Computed values

WNb<sub>2</sub>HfN<sub>4</sub> in Pmm2, orthorhombic, +1% isotropic strain within the (001) plane; PBEsol; D(E) averaged from about 0.2 eV below to about 0.2 eV above E<sub>F</sub> 0.205 states/eV per atom; ΔE vs. the undeformed cell 4.160 meV/atom; average in-plane stress (σ<sub>xx</sub> + σ<sub>yy</sub>)/2 (tensile > 0) 6.532 GPa
wurtzite AlSb in P63mc; PBE+D3; frequency of the lowest Γ-point optical mode (negative values denote imaginary frequencies) 48.37 cm⁻¹
Si<sub>2</sub>VMo<sub>2</sub>N<sub>5</sub> in R3m, rhombohedral, -1.5% [0001] uniaxial strain; PBEsol; V/N 9 A^3/atom
Al<sub>7</sub>PAs<sub>5</sub>Sb in R3m, rhombohedral; PBEsol+D3(BJ) (remark: doubtful: it includes the strain energy of another functional's geometry); heat of formation -0.3 eV/atom
SnGeSi<sub>2</sub>O<sub>8</sub> in Pmmm, orthorhombic; r²SCAN; average electron effective mass 0.31 m₀
ZrHfAl<sub>4</sub>C<sub>5</sub> in R3m, rhombohedral; WC; D(E) averaged from about 0.4 eV below to about 0.4 eV above E<sub>F</sub> 0.154 states/eV per atom
HfZr2SiO8 in P-4m2; PBE; frequency of the lowest Γ-point optical mode (negative values denote imaginary frequencies) -227.3 cm⁻¹
AsSbSTe<sub>2</sub>, 2D slab, biaxially strained in plane by -1.5%; LAK; average electron effective mass 0.11 m₀
SnGeHf<sub>2</sub>O<sub>6</sub>, 2D slab, biaxially strained in plane by +1.5%; r²SCAN (remark: doubtful); valence band maximum below the vacuum level 6.2 eV
Hf2ZrNiSi4 in Pm, +2% uniaxial strain along [010], other dimensions held; PBEsol; D(E) averaged from about 0.2 eV below to about 0.2 eV above E<sub>F</sub> 0.494 states/eV per atom; ΔE vs. the undeformed cell 4.662 meV/atom; σ (uniaxial, tension positive) 4.689 GPa
NbHf<sub>3</sub>C<sub>4</sub> in Pm-3m, cubic; LDA; total DOS at the Fermi energy 0.216 states/eV per atom
rock-salt YSb in Fm-3m, cubic, at 4.5 GPa; PBEsol; computed VBM–CBM gap 0.0 eV
Al<sub>2</sub>Ga<sub>2</sub>La<sub>3</sub>Cl in Cm, monoclinic, +0.8% [010] uniaxial strain; MACE-MPA-0 (machine-learned potential); ΔE vs. the undeformed cell 0.400 meV/atom; σ (uniaxial, tension positive) 0.644 GPa
Ga6SbAs5 in P3m1, +3% biaxial strain in the (11-20) plane; PBEsol; strain perpendicular to the (11-20) plane -1.654 %
SbTaC<sub>2</sub> in P6<sub>3</sub>mc, hexagonal; LDA (remark: doubtful: it relaxed to a cell whose proportions differ from the given one's by over 8%); V/N 18 A^3/atom
zincochromite (Cr<sub>2</sub>ZnO<sub>4</sub>), AFM, alternating (001) planes; PBEsol; total magnetic moment per atom 0.0 μB per atom
Ge-IV, -1.5% isotropic strain within the (110) plane; Tersoff (force field); ΔE vs. the undeformed cell 4.021 meV/atom; average in-plane stress (σ<sub>xx</sub> + σ<sub>yy</sub>)/2 (tensile > 0) -2.076 GPa
HfVN2 in P4/mmm, spins ferromagnetic; LDA (remark: doubtful); largest atomic spin magnetic moment 0.780 μ_B
GaPtOsMn in F-43m, cubic; r²SCAN (remark: not the ground state); D(E) averaged from about 0.2 eV below to about 0.2 eV above E<sub>F</sub> 0.499 states/eV per atom; average Fermi velocity 3.418 10⁵ m/s; near-E<sub>F</sub> spin polarization 87.95 %; largest atomic spin magnetic moment 3.613 μ_B
SnSi<sub>7</sub>C<sub>8</sub> in P3m1, trigonal, +1.5% shear, axes [0001] and [1-100]; PBE; ΔE vs. the undeformed cell 1.064 meV/atom; τ<sub>shear</sub> 2.032 GPa
wurtzite CuCl in P63mc; B3LYP; computed smallest direct gap 2.114 eV; vs experimental value: CuCl (F-43m): band gap 3.3 eV (at the zone centre)
NaY2FeO6 in R-3, +3% uniaxial strain along [0001], other dimensions held; PBEsol; total magnetic moment per atom 0.3 μB per atom
TiN, +1.5% [111] uniaxial strain; PET-OMAD-S (machine-learned potential) (remark: without LO-TO splitting); highest-frequency Γ mode without LO–TO splitting 529 cm⁻¹
PbZrSr<sub>2</sub>O<sub>6</sub> in P4/mmm, tetragonal; WC; V/N 15 A^3/atom